An O atom (bonded to 3 Ga; 2.33 Å from the defect) at an O vacancy holding two H (charge 0; as two H on metals; the missing O was bonded to 3 Ga; nearest metals Ga at 1.9 Å, Ga at 2.2 Å, Ga at 2.6 Å, Ga at 2.7 Å and Ga at 2.9 Å) in amorphous Ga2O3 was studied in r2SCAN meta-GGA (remark: not checked against measurements; a learned potential made the glass; with the core hole its sign may differ), where its initial-state O 1s core-level binding energy shift relative to the O average in the defect-free film equals 0.31 eV and its defect-induced initial-state shift in the O 1s binding energy of the same atom equals 0.49 eV.
Within r2SCAN meta-GGA, an O atom (neighbours Ga at 1.77 Å (which has 4 O), Ga at 1.90 Å (5 O); 3.57 Å from the defect) at an O vacancy holding one H (charge -1; as H on metal; the missing O was bonded to 3 Ga; nearest metals Ga at 1.6 Å, Ga at 2.1 Å, Ga at 2.2 Å, Zn at 3.2 Å and Ga at 3.6 Å) in a-Ga-Zn-O (cation ratio Ga:Zn = 5:1) (remark: not checked against measurements; a learned potential made the glass; metals trap two of the electrons; without the cell's charged background, about 0.2 eV higher per unit of positive charge; with the core hole its sign may differ) is found to have an initial-state O 1s core-level binding energy shift relative to the O average in the defect-free film of -1.13 eV and a defect-induced initial-state shift in the O 1s binding energy of the same atom of -0.78 eV.
An O atom (bonded to 2 Ga and 1 Zn; 1.82 Å from the defect) at interstitial H (charge +1; as a hydroxyl; nearest metals Ga at 2.4 Å, Zn at 2.6 Å, Ga at 2.7 Å, Ga at 2.9 Å and Zn at 3.0 Å) in amorphous In-Ga-Zn oxide (In:Ga:Zn = 1:3:2) was studied in r2SCAN meta-GGA (remark: not checked against measurements; a learned potential made the glass; without the cell's charged background, about 0.2 eV higher per unit of positive charge; with the core hole its sign may differ), where its initial-state O 1s core-level binding energy shift relative to the O average in the defect-free film equals 0.49 eV and its defect-induced initial-state shift in the O 1s binding energy of the same atom equals 0.33 eV.
An O atom (bonded to 2 In and 1 Ga; 3.38 Å from the defect) at an O vacancy (charge 0; the missing O was bonded to 3 In; nearest metals In at 1.7 Å, In at 2.0 Å, In at 2.3 Å, Ga at 3.0 Å and Ga at 3.5 Å) in amorphous In-Ga-Zn oxide (In:Ga:Zn = 3:2:1) was studied in r2SCAN meta-GGA (remark: not checked against measurements; a learned potential made the glass; with the core hole its sign may differ), where its initial-state O 1s core-level binding energy shift relative to the O average in the defect-free film equals 0.21 eV and its defect-induced initial-state shift in the O 1s binding energy of the same atom equals -0.19 eV.
Within r2SCAN meta-GGA, an O atom (bonded to 4 In; 2.88 Å from the defect) at an O vacancy (charge +2; the missing O was bonded to 4 In; nearest metals In at 2.0 Å, In at 2.6 Å, In at 2.6 Å, In at 2.7 Å and In at 3.6 Å) in amorphous mixed oxide of indium, gallium and zinc in the atomic proportions 4:1:1 (remark: not checked against measurements; a learned potential made the glass; includes a lasting rearrangement of the glass; without the cell's charged background, about 0.2 eV higher per unit of positive charge; with the core hole its sign may differ) is found to have an initial-state O 1s core-level binding energy shift relative to the O average in the defect-free film of 0.48 eV and a defect-induced initial-state shift in the O 1s binding energy of the same atom of 0.27 eV.
An O atom (bonded to 1 In and 3 Zn; 3.15 Å from the defect) at interstitial H (charge +1; as a hydroxyl; nearest metals Zn at 2.4 Å, Zn at 2.5 Å, In at 2.6 Å, In at 2.7 Å and In at 2.7 Å) in a-In-Zn-O (cation ratio In:Zn = 1:3) was studied in r2SCAN meta-GGA (remark: not checked against measurements; a learned potential made the glass; without the cell's charged background, about 0.2 eV higher per unit of positive charge; with the core hole its sign may differ), where its initial-state O 1s core-level binding energy shift relative to the O average in the defect-free film equals -0.05 eV and its defect-induced initial-state shift in the O 1s binding energy of the same atom equals 0.06 eV.
Within r2SCAN meta-GGA, an O atom (bonded to 2 In and 1 Ga; to 1 In and 2 Ga without the defect; 3.13 Å from the defect) at an O vacancy (charge +2; the missing O was bonded to 1 In and 2 Ga; nearest metals In at 2.1 Å, Ga at 2.2 Å, Ga at 2.4 Å, Ga at 3.0 Å and Ga at 3.7 Å) in a-In-Ga-O (cation ratio In:Ga = 1:2) (remark: not checked against measurements; a learned potential made the glass; includes a lasting rearrangement of the glass; without the cell's charged background, about 0.2 eV higher per unit of positive charge; with the core hole its sign may differ) is found to have an initial-state O 1s core-level binding energy shift relative to the O average in the defect-free film of -0.14 eV and a defect-induced initial-state shift in the O 1s binding energy of the same atom of -0.22 eV.
An O atom (neighbours Ga at 1.88 Å (which has 4 O), In at 2.06 Å (5 O), In at 2.30 Å (6 O); 2.24 Å from the defect) at an O vacancy (charge +2; the missing O was bonded to 2 In and 1 Ga; nearest metals Ga at 2.0 Å, In at 2.2 Å, In at 2.5 Å, Ga at 3.3 Å and Zn at 3.6 Å) in amorphous mixed oxide of indium, gallium and zinc in the atomic proportions 2:1:2 was studied in r2SCAN meta-GGA (remark: not checked against measurements; a learned potential made the glass; includes a lasting rearrangement of the glass; without the cell's charged background, about 0.2 eV higher per unit of positive charge; with the core hole its sign may differ), where its initial-state O 1s core-level binding energy shift relative to the O average in the defect-free film equals 0.44 eV and its defect-induced initial-state shift in the O 1s binding energy of the same atom equals 0.75 eV.
Within r2SCAN meta-GGA, an O atom (bonded to 1 Ga and 3 Zn; 3.87 Å from the defect) at an O vacancy (charge 0; the missing O was bonded to 2 Ga and 1 Zn; nearest metals Ga at 1.4 Å, Zn at 1.9 Å, Ga at 2.0 Å, Ga at 3.3 Å and Ga at 3.4 Å) in a-Ga-Zn-O (cation ratio Ga:Zn = 1:1) (remark: not checked against measurements; a learned potential made the glass; with the core hole its sign may differ) is found to have an initial-state O 1s core-level binding energy shift relative to the O average in the defect-free film of 0.57 eV and a defect-induced initial-state shift in the O 1s binding energy of the same atom of -0.03 eV.
Within r2SCAN meta-GGA, an O atom (bonded to 3 In and 1 Zn; 2.69 Å from the defect) at interstitial H (charge -1; as H on metal; nearest metals In at 1.9 Å, In at 2.0 Å, Zn at 2.7 Å, In at 3.2 Å and In at 3.4 Å) in amorphous In-Zn oxide (In:Zn = 5:1) (remark: not checked against measurements; a learned potential made the glass; usually not the lowest form at this charge; without the cell's charged background, about 0.2 eV higher per unit of positive charge; with the core hole its sign may differ) is found to have an initial-state O 1s core-level binding energy shift relative to the O average in the defect-free film of 0.66 eV and a defect-induced initial-state shift in the O 1s binding energy of the same atom of -0.25 eV.
Within r2SCAN meta-GGA, an O atom (bonded to 2 In and 1 Ga; 2.15 Å from the defect) at an O vacancy holding one H (charge +1; as H on metal; the missing O was bonded to 2 In and 2 Ga; nearest metals Ga at 1.9 Å, In at 2.3 Å, Ga at 2.4 Å, In at 2.5 Å and Ga at 3.4 Å) in amorphous In-Ga oxide (In:Ga = 3:1) (remark: not checked against measurements; a learned potential made the glass; the structure isn't a minimum in HSE06; includes a lasting rearrangement of the glass; without the cell's charged background, about 0.2 eV higher per unit of positive charge; with the core hole its sign may differ) is found to have an initial-state O 1s core-level binding energy shift relative to the O average in the defect-free film of 0.18 eV and a defect-induced initial-state shift in the O 1s binding energy of the same atom of 0.49 eV.
An O atom (bonded to 2 Ga and 1 Zn; 3.64 Å from the defect) at an O vacancy holding one H (charge +1; as H on metal; the missing O was bonded to 1 In, 1 Ga and 1 Zn; nearest metals Zn at 1.8 Å, In at 2.0 Å, Ga at 2.5 Å, Ga at 3.3 Å and In at 3.7 Å) in a-InGaZnO4 model prepared by cooling at 3 K/ps was studied in r2SCAN meta-GGA (remark: not checked against measurements; a learned potential made the glass; without the cell's charged background, about 0.2 eV higher per unit of positive charge; with the core hole its sign may differ), where its initial-state O 1s core-level binding energy shift relative to the O average in the defect-free film equals 0.74 eV and its defect-induced initial-state shift in the O 1s binding energy of the same atom equals -0.04 eV.
Within r2SCAN meta-GGA, an O atom (bonded to 1 In and 3 Zn; 2.72 Å from the defect) at an O vacancy holding one H (charge +1; as H on metal; the missing O was bonded to 1 In and 3 Zn; nearest metals Zn at 1.7 Å, In at 1.9 Å, Zn at 2.2 Å, Zn at 2.7 Å and In at 3.3 Å) in a-In-Zn-O (cation ratio In:Zn = 1:2) (remark: not checked against measurements; a learned potential made the glass; without the cell's charged background, about 0.2 eV higher per unit of positive charge; with the core hole its sign may differ) is found to have an initial-state O 1s core-level binding energy shift relative to the O average in the defect-free film of 0.28 eV and a defect-induced initial-state shift in the O 1s binding energy of the same atom of 0.33 eV.
An O atom (bonded to 3 In; 3.72 Å from the defect) at an O vacancy holding one H (charge -1; as H on metal; the missing O was bonded to 4 In; nearest metals In at 2.0 Å, In at 2.0 Å, In at 2.5 Å, In at 2.5 Å and Zn at 3.4 Å) in amorphous In-Ga-Zn oxide (In:Ga:Zn = 10:1:1) was studied in r2SCAN meta-GGA (remark: not checked against measurements; a learned potential made the glass; it may ionize in a larger cell; metals trap two of the electrons, and in HSE06 such forms are almost never as stable as charge +1; without the cell's charged background, about 0.2 eV higher per unit of positive charge; with the core hole its sign may differ), where its initial-state O 1s core-level binding energy shift relative to the O average in the defect-free film equals -0.39 eV and its defect-induced initial-state shift in the O 1s binding energy of the same atom equals -0.39 eV.
An O atom (bonded to 1 Ga and 3 Zn; 2.93 Å from the defect) at an O vacancy with one H 3.7 Å away (charge -1; as H on metal; the missing O was bonded to 1 Ga and 3 Zn; the metals nearest to the vacant site are Ga at 1.3 Å, Ga at 1.7 Å, Zn at 2.3 Å, Zn at 3.3 Å and Zn at 3.4 Å) in amorphous mixed oxide of indium, gallium and zinc in the atomic proportions 1:3:6 was studied in r2SCAN meta-GGA (remark: not checked against measurements; a learned potential made the glass; metals trap two of the electrons, and in HSE06 such forms are almost never as stable as charge +1; without the cell's charged background, about 0.2 eV higher per unit of positive charge; with the core hole its sign may differ), where its initial-state O 1s core-level binding energy shift relative to the O average in the defect-free film equals 0.74 eV and its defect-induced initial-state shift in the O 1s binding energy of the same atom equals 0.08 eV.
Within r2SCAN meta-GGA, an O atom (neighbours Ga at 1.84 Å (which has 4 O), Ga at 1.86 Å (4 O), Zn at 1.96 Å (4 O)) in a-Ga-Zn-O (cation ratio Ga:Zn = 2:1) (defect-free, melt-quenched sample 5) (remark: not checked against measurements; a learned potential made the glass) is found to have an initial-state O 1s core-level binding energy shift relative to the O average in the defect-free film of 0.11 eV.
Within r2SCAN meta-GGA, an O atom (bonded to 1 In and 2 Ga; 3.38 Å from the defect) at interstitial H (charge -1; as a hydroxyl; nearest metals Ga at 2.4 Å, Ga at 2.4 Å, Ga at 2.5 Å, In at 2.6 Å and Ga at 2.8 Å) in amorphous In-Ga-Zn oxide (In:Ga:Zn = 1:4:1) (remark: not checked against measurements; a learned potential made the glass; metals trap two of the electrons, and in HSE06 such forms are almost never as stable as charge +1; includes a lasting rearrangement of the glass; without the cell's charged background, about 0.2 eV higher per unit of positive charge; with the core hole its sign may differ) is found to have an initial-state O 1s core-level binding energy shift relative to the O average in the defect-free film of -0.02 eV and a defect-induced initial-state shift in the O 1s binding energy of the same atom of -0.41 eV.
Within r2SCAN meta-GGA, an O atom (bonded to 2 In and 1 Ga; 2.74 Å from the defect) at an O vacancy holding two H (charge 0; as two H on metals; the missing O was bonded to 2 In and 2 Ga; nearest metals In at 1.9 Å, Ga at 2.1 Å, In at 2.1 Å, Ga at 2.9 Å and Ga at 3.4 Å) in a-In-Ga-O (cation ratio In:Ga = 2:1) (remark: not checked against measurements; a learned potential made the glass; includes a lasting rearrangement of the glass; with the core hole its sign may differ) is found to have an initial-state O 1s core-level binding energy shift relative to the O average in the defect-free film of -0.29 eV and a defect-induced initial-state shift in the O 1s binding energy of the same atom of -0.10 eV.
An O atom (bonded to 4 Zn; 3.82 Å from the defect) at interstitial H (charge +1; as a hydroxyl; nearest metals In at 2.5 Å, In at 2.7 Å, In at 2.8 Å, Zn at 2.9 Å and Zn at 3.1 Å) in amorphous mixed oxide of indium, gallium and zinc in the atomic proportions 2:1:3 was studied in r2SCAN meta-GGA (remark: not checked against measurements; a learned potential made the glass; without the cell's charged background, about 0.2 eV higher per unit of positive charge; with the core hole its sign may differ), where its initial-state O 1s core-level binding energy shift relative to the O average in the defect-free film equals 0.36 eV and its defect-induced initial-state shift in the O 1s binding energy of the same atom equals -0.01 eV.
Within r2SCAN meta-GGA, an O atom (bonded to 1 In and 2 Ga; 2.86 Å from the defect) at an O vacancy (charge +2; the missing O was bonded to 1 In and 2 Ga; nearest metals Ga at 2.2 Å, Ga at 2.4 Å, Ga at 2.8 Å, Ga at 2.8 Å and In at 2.9 Å) in a-In-Ga-O (cation ratio In:Ga = 1:5) (remark: not checked against measurements; a learned potential made the glass; without the cell's charged background, about 0.2 eV higher per unit of positive charge; with the core hole its sign may differ) is found to have an initial-state O 1s core-level binding energy shift relative to the O average in the defect-free film of -0.52 eV and a defect-induced initial-state shift in the O 1s binding energy of the same atom of 0.34 eV.
Within r2SCAN meta-GGA, an O atom (bonded to 3 In and 1 Zn; 1.93 Å from the defect) at interstitial H (charge -1; as a hydroxyl; nearest metals In at 2.5 Å, In at 2.6 Å, Zn at 2.6 Å, Zn at 2.7 Å and Zn at 2.7 Å) in amorphous mixed oxide of indium, gallium and zinc in the atomic proportions 3:1:2 (remark: not checked against measurements; a learned potential made the glass; metals trap two of the electrons, and in HSE06 such forms are almost never as stable as charge +1; includes a lasting rearrangement of the glass; without the cell's charged background, about 0.2 eV higher per unit of positive charge; with the core hole its sign may differ) is found to have an initial-state O 1s core-level binding energy shift relative to the O average in the defect-free film of 0.20 eV and a defect-induced initial-state shift in the O 1s binding energy of the same atom of 0.23 eV.
An O atom (bonded to 2 In and 1 Ga; 2.70 Å from the defect) at an O vacancy holding one H (charge +1; as H on metal; the missing O was bonded to 1 In and 2 Ga; nearest metals Ga at 1.9 Å, In at 2.3 Å, Ga at 2.8 Å, In at 3.5 Å and In at 3.6 Å) in a-In-Ga-O (cation ratio In:Ga = 1:1) was studied in r2SCAN meta-GGA (remark: not checked against measurements; a learned potential made the glass; without the cell's charged background, about 0.2 eV higher per unit of positive charge; with the core hole its sign may differ), where its initial-state O 1s core-level binding energy shift relative to the O average in the defect-free film equals -0.38 eV and its defect-induced initial-state shift in the O 1s binding energy of the same atom equals -0.11 eV.
An O atom (bonded to 4 Zn; 3.17 Å from the defect) at interstitial H (charge -1; as a hydroxyl; nearest metals Zn at 2.5 Å, Ga at 2.5 Å, Zn at 2.6 Å, Zn at 2.7 Å and Zn at 3.0 Å) in a-Ga-Zn-O (cation ratio Ga:Zn = 1:2) was studied in r2SCAN meta-GGA (remark: not checked against measurements; a learned potential made the glass; metals trap two of the electrons, and in HSE06 such forms are almost never as stable as charge +1; includes a lasting rearrangement of the glass; without the cell's charged background, about 0.2 eV higher per unit of positive charge; with the core hole its sign may differ), where its initial-state O 1s core-level binding energy shift relative to the O average in the defect-free film equals 0.14 eV and its defect-induced initial-state shift in the O 1s binding energy of the same atom equals 0.29 eV.
Within r2SCAN meta-GGA, an O atom (neighbours Ga at 1.82 Å (which has 4 O), Ga at 1.86 Å (4 O), Zn at 2.05 Å (4 O); 2.8 Å from the defect) at an O vacancy with one H 3.3 Å away (charge -1; as H on metal; the missing O was bonded to 2 Ga and 1 Zn; the metals nearest to the vacant site are In at 1.5 Å, Ga at 1.8 Å, Zn at 2.1 Å, In at 3.2 Å and Ga at 3.3 Å) in amorphous In-Ga-Zn oxide (In:Ga:Zn = 1:2:1) (remark: not checked against measurements; a learned potential made the glass; metals trap two of the electrons, and in HSE06 such forms are almost never as stable as charge +1; without the cell's charged background, about 0.2 eV higher per unit of positive charge; with the core hole its sign may differ) is found to have an initial-state O 1s core-level binding energy shift relative to the O average in the defect-free film of -0.33 eV and a defect-induced initial-state shift in the O 1s binding energy of the same atom of -0.92 eV.
An O atom (bonded to 4 In; 2.93 Å from the defect) at an O vacancy (charge 0; the missing O was bonded to 3 In and 1 Zn; nearest metals In at 2.0 Å, In at 2.1 Å, In at 2.5 Å, Zn at 2.8 Å and In at 3.0 Å) in a-In-Zn-O (cation ratio In:Zn = 2:1) was studied in r2SCAN meta-GGA (remark: not checked against measurements; a learned potential made the glass; it may ionize in a larger cell; with the core hole its sign may differ), where its initial-state O 1s core-level binding energy shift relative to the O average in the defect-free film equals 0.15 eV and its defect-induced initial-state shift in the O 1s binding energy of the same atom equals 0.32 eV.
An O atom (bonded to 1 In, 1 Ga and 1 Zn; 2.86 Å from the defect) at an O vacancy holding one H (charge -1; as H on metal; the missing O was bonded to 2 In, 1 Ga and 1 Zn; nearest metals In at 2.1 Å, Zn at 2.1 Å, Ga at 2.3 Å, In at 2.9 Å and Ga at 3.4 Å) in amorphous mixed oxide of indium, gallium and zinc in the atomic proportions 2:3:1 was studied in r2SCAN meta-GGA (remark: not checked against measurements; a learned potential made the glass; it may ionize in a larger cell; metals trap two of the electrons, and in HSE06 such forms are almost never as stable as charge +1; without the cell's charged background, about 0.2 eV higher per unit of positive charge; with the core hole its sign may differ), where its initial-state O 1s core-level binding energy shift relative to the O average in the defect-free film equals -0.03 eV and its defect-induced initial-state shift in the O 1s binding energy of the same atom equals 0.39 eV.
Within r2SCAN meta-GGA, an O atom (bonded to 4 Zn; 3.09 Å from the defect) at an O vacancy holding one H (charge +1; as H on metal; the missing O was bonded to 1 Ga and 2 Zn; nearest metals Ga at 1.8 Å, Zn at 1.9 Å, Zn at 2.4 Å, Zn at 3.3 Å and Zn at 3.6 Å) in a-Ga-Zn-O (cation ratio Ga:Zn = 1:5) (remark: not checked against measurements; a learned potential made the glass; without the cell's charged background, about 0.2 eV higher per unit of positive charge; with the core hole its sign may differ) is found to have an initial-state O 1s core-level binding energy shift relative to the O average in the defect-free film of 0.17 eV and a defect-induced initial-state shift in the O 1s binding energy of the same atom of 0.31 eV.
An O atom (bonded to 3 In; 3.96 Å from the defect) at interstitial H (charge -1; as H on metal; nearest metals In at 1.9 Å, In at 2.7 Å, In at 2.9 Å, In at 3.1 Å and In at 3.2 Å) in amorphous In2O3 was studied in r2SCAN meta-GGA (remark: not checked against measurements; a learned potential made the glass; usually not the lowest form at this charge; without the cell's charged background, about 0.2 eV higher per unit of positive charge; with the core hole its sign may differ), where its initial-state O 1s core-level binding energy shift relative to the O average in the defect-free film equals -0.38 eV and its defect-induced initial-state shift in the O 1s binding energy of the same atom equals -0.14 eV.
An O atom (bonded to 1 In, 1 Ga and 2 Zn; 2.75 Å from the defect) at an O vacancy holding one H (charge -1; as H on metal; the missing O was bonded to 2 In and 2 Zn; nearest metals Zn at 1.9 Å, In at 2.1 Å, Zn at 2.7 Å, In at 3.0 Å and Ga at 3.2 Å) in amorphous In-Ga-Zn oxide (In:Ga:Zn = 1:1:2) was studied in r2SCAN meta-GGA (remark: not checked against measurements; a learned potential made the glass; metals trap two of the electrons, and in HSE06 such forms are almost never as stable as charge +1; without the cell's charged background, about 0.2 eV higher per unit of positive charge; with the core hole its sign may differ), where its initial-state O 1s core-level binding energy shift relative to the O average in the defect-free film equals 0.49 eV and its defect-induced initial-state shift in the O 1s binding energy of the same atom equals 0.26 eV.
Within r2SCAN meta-GGA, an O atom (bonded to 3 In and 1 Zn; 2.61 Å from the defect) at an O vacancy with one H 2.5 Å away (charge -1; as H on metal; the missing O was bonded to 2 In and 2 Zn; the metals nearest to the vacant site are In at 1.6 Å, In at 1.9 Å, In at 2.5 Å, Zn at 2.5 Å and Zn at 2.8 Å) in amorphous mixed oxide of indium, gallium and zinc in the atomic proportions 5:1:6 (remark: not checked against measurements; a learned potential made the glass; it may ionize in a larger cell; metals trap two of the electrons, and in HSE06 such forms are almost never as stable as charge +1; includes a lasting rearrangement of the glass; without the cell's charged background, about 0.2 eV higher per unit of positive charge; with the core hole its sign may differ) is found to have an initial-state O 1s core-level binding energy shift relative to the O average in the defect-free film of 0.26 eV and a defect-induced initial-state shift in the O 1s binding energy of the same atom of 0.24 eV.